Compound, Space group, System, Theory, Remark, Mean electron mass [electron masses], experiment
CaY₂TeSe₃, "Pm, no. 6", -, DFT-PBEsol, doubtful, 0.37, -
Ge3Sn3N8, C2, -, DFT-PBE, -, 0.10, -
In3Al2P3As2, R3m, -, DFT-PBEsol, -, 0.07, -
ZrSn3Se8, P-3m1, "sheet, 2 layers", revTPSS, -, 0.31, -
Zn4S2SeTe, Pm, -, mBJ, -, 0.26, -
Hf₂Zr₃S₁₀, "C2/m, no. 12", "two-dimensional structure, layer number N = 1", r2SCAN+D3(BJ), "doubtful: differences from other cells or methods may come from unequal k-meshes, smearings or other settings", 0.54, -
SnPbZrTiO6, R3m, -, revPBE+U, -, 1.52, -
GaScAl2O6, R3, -, DFT (LDA), -, 0.44, -
MgZn2Cd3O6, Cm, -, DFT-PBEsol, -, 0.11, -
PbSbAsO₆, "P312, no. 149", -, DFT (LDA), -, 0.36, -
rutile titanium(IV) oxide, -, -, DFT-r2SCAN, doubtful, 0.89, "TiO2 (anatase, I41/amd): electron mass 1 m_e (single crystal)"
Cu2WS2Se2, P2, -, DFT (LDA), doubtful, 0.85, -
MgCdI₄, "P2₁/m, no. 11", -, PBE+D3, -, 0.30, -
Ge₂SSe, "P2₁/m, no. 11", -, DFT-PBEsol, doubtful, 0.26, -
ε-indium(II) selenide, "P6̄m2, no. 187", "two-dimensional structure, N = 2 layers", DFT (LDA), -, 0.14, -
In₂Ga₃AlN₆, "Cm, no. 8", -, DFT-PBEsol, -, 0.14, -
Ga₂InAl₂N₅, "Cm, no. 8", -, DFT-PBEsol, doubtful, 0.30, -
Sn₂SeTe, "C2/m, no. 12", "two-dimensional structure, layer number N = 1", rev-vdW-DF2, -, 0.09, -
SnSi₂Ge₃N₈, "Pm, no. 6", -, DFT-r2SCAN, -, 0.31, -
MgZnGeSiN₄, "P1, no. 1", -, DFT (LDA), doubtful: the cell isn't fully relaxed, 0.30, -
Sb₄S₃Se₃, "P2/m, no. 10", "two-dimensional structure, N = 3 layers", DFT (LDA), doubtful: the gap is so narrow that the bands may be inverted, 0.13, -
rubidium cadmium tribromide (RbCdBr₃), "Pm3̄m, no. 221", -, DFT (LDA), -, 0.13, -
NaLiCu2O2, Immm, -, DFT-PBEsol, -, 0.79, -
Sb₂Se₂Te, "R3̄m, no. 166", -, WC, -, 0.12, -